Simulation summary

## GaZnBaF7 [P21/c]
DFT (r2SCAN) results
effective hole mass mh along the reciprocal axis a*: 44 mₑ

## Li2RbBr3 [Immm]
r2SCAN+rVV10 results
effective mass of holes in the b direction: 0.70 mₑ
hole mass parallel to the c-axis: 1.6 mₑ
effective mass of holes in the a direction: 2.0 mₑ

## C8H8HoNO9 [P-1]
r2SCAN+rVV10 results
effective mass of holes in a direction inclined at 14° to [1−10]: 19 mₑ
effective mass of holes in a direction inclined at 14° to [110]: 43 mₑ

## AlAg2F5 [Cmcm]
DFT (r2SCAN) results
hole mass parallel to the c-axis: 7.0 mₑ
effective mass of holes in the a direction: 34 mₑ

## CsK2Au3Bi2 [R-3m]
r2SCAN+rVV10 results
basal-plane hole effective mass: 0.53 mₑ
hole mass parallel to the c-axis: 0.21 mₑ

## UI2F [R3m]
r2SCAN+rVV10 results
basal-plane hole effective mass: 5.1 mₑ
hole mass parallel to the c-axis: 25 mₑ

## BiGaRbH [P3m1]
r2SCAN+rVV10 results
basal-plane hole effective mass: 0.24 mₑ
hole mass parallel to the c-axis: 6.8 mₑ

## GdHICl [P-3m1]
r2SCAN+rVV10 results
basal-plane hole effective mass: 1.2 mₑ
hole mass parallel to the c-axis: 16 mₑ

## YLi3Se3 [R-3]
DFT (r2SCAN) results
basal-plane hole effective mass: 1.8 mₑ
hole mass parallel to the c-axis: 0.33 mₑ

## ZrNi2Na2S4 [P-1]
DFT (r2SCAN) results
effective hole mass along a direction 19 degrees from the crystallographic b axis: 0.30 mₑ
hole band mass in a direction inclined at 4° to [100]: 3.5 mₑ

## C11H11BF2O3S [P-1]
r2SCAN+rVV10 results
effective hole mass along a direction 10 degrees from the crystallographic b axis: 4.0 mₑ
hole effective mass at 19° from the a* axis: 11 mₑ

## Tb2Se3 [Pnma]
DFT (r2SCAN) results
hole mass parallel to the c-axis: 0.37 mₑ
effective mass of holes in the a direction: 0.73 mₑ
effective mass of holes in the b direction: 1.7 mₑ